Calculated properties

antifluorite Na₂Se, (111) biaxial strain, ε = +1%
functional: PBEsol
lattice parameter a: 6.801 Å
ρ_calc: 2.638 g/cm³
mean NN distance: 2.923 Å
minimum first-shell distance around Na: 2.923 Å
maximum first-shell Na–neighbour separation r_max: 2.952 Å
εzz (z normal to the (111) plane): -0.662 %
measured: unstrained Na2Se (Fm-3m): density 2.62 g/cm³ (298 K); unstrained Na2Se (antifluorite, Fm-3m): a = 6.823 Å

Mo (Im-3m), +3% uniaxial strain along [111]
functional: PBEsol
lattice parameter a: 3.140 Å
ρ_calc: 10.30 g/cm³
mean NN distance: 2.695 Å
minimum first-shell distance around Mo: 2.695 Å
maximum first-shell Mo–neighbour separation r_max: 2.791 Å
mean transverse strain ε_trans: -0.998 %
measured: unstrained Mo (Im-3m): a = 3.14 Å; unstrained Mo (bcc, Im-3m): density 10.2 g/cm³ (298 K)